- AlSiSe3 (P-31m): r2SCAN+rVV10 Al-projected ⟨ωph⟩ 243 cm^-1, Si-projected ⟨ωph⟩ 381 cm^-1, Se-projected ⟨ωph⟩ 151 cm^-1
- CoMoO6Sr2 (C2/m), 3d core orbital of molybdenum, reference: molybdenum, in space group 229: r2SCAN meta-GGA core-electron binding energy (CEBE) measured from the VB top 231.17 eV, XPS chemical shift 3.27 eV, initial-state BE shift 2.45 eV, final-state contribution to the core-level shift 0.82 eV
- GeO4Pd (C2/m): r2SCAN+rVV10 rms displacement u_rms of Pd along [100] at T = 298 K 0.082 Å, r.m.s. amplitude of vibration of palladium parallel to the b axis at 298 K 0.049 Å, rms displacement of Pd along c at 298 K 0.048 Å, rms displacement u_rms of Ge along [100] at T = 298 K 0.094 Å, r.m.s. amplitude of vibration of germanium parallel to the b axis at 298 K 0.053 Å, rms displacement of Ge along c at 298 K 0.053 Å
- O9P3Sb (C222_1): r2SCAN meta-GGA refractive index for light polarized along the a axis 1.714, refractive index for light polarized along the b axis 1.738, nc 1.741
- Nd3FeGaS7 (P63), at 300 K: r2SCAN meta-GGA κL 0.85 W m-1 K-1, isotopically pure κph 0.86 W m-1 K-1, lattice contribution to the thermal conductivity with 100 nm grains 0.72 W m-1 K-1, thermal diffusivity due to phonons 0.49 mm²/s, CV per unit volume 1.73 MJ/(m³ K), heat-capacity-weighted anharmonic linewidth (% of frequency) 6.0
- DyP2Se6Tl (P2_1): r2SCAN meta-GGA mean ε∞ 7.50, orientationally averaged static dielectric constant ε(0) 12.6, average polar phonon energy 15 meV, average phonon energy 21 meV
- Cu3S3SeV (R3m), at 600 K: r2SCAN meta-GGA frequency ω at which the normalized cumulative κL reaches 50% 41 cm^-1, frequency ω at which the normalized cumulative κL reaches 90% 71 cm^-1
- ZrTiSnO6 (P42nm): r2SCAN meta-GGA ε∞ 5.07, ε0 − ε∞ 34.1, index of refraction (n) 2.25, refractive index anisotropy (Δn) 0.138, normal-incidence reflectivity from ε∞ 0.148, αe 14.6 Å³ per formula unit